Calculated properties

CuZn2MnS4 (I-42m, No. 121) was studied in DFT-r2SCAN, where its unscreened Drude plasma frequency ħω_p equals 2.32 eV, its minimum principal-axis bare plasma energy ħω_p,min equals 1.80 eV, its position of the lowest plasmon resonance equals 1.42 eV, its photon-energy span of the clear window above the plasmon equals 1.43 eV, its solar absorptivity of the opaque material equals 74 % and its visible light transmittance of a 10 nm film equals 89 %.